Calculated properties

(100)-oriented tetragonal TiMnO4 surface [I-4m2], 7.4-Å-thick slab / PBEsol / calculated energy band gap 0.37 eV
(001)-oriented monoclinic Ba5As2 surface [C2/c], 12.9-Å-thick slab / HSE06 / calculated energy band gap 0.00 eV